With PBEsol, we obtain for GeGa2Te4 (space group I-4m2) a theoretical density of 6.475 g/cm^3, a mean nearest-neighbor separation of 2.792 angstrom, a lattice parameter a of 5.736 angstrom, a c-axis lattice parameter of 11.26 angstrom and a ⟨d⟩ from the Ga site to its 6 NNs of 2.840 angstrom.